Calculated properties

HISS gives a Si dangling bond (backed by three Si, a centre of the Pb family) near the interface of nitrogen-incorporated SiO2 on Si(110) (1.0 Å into the Si from interface 2) (remark: one site in one model; shallow levels aren't counted) a stable charge with the Fermi level at the VBM of Si of 1 e and a stable charge with the Fermi level at the CBM of Si of -1 e.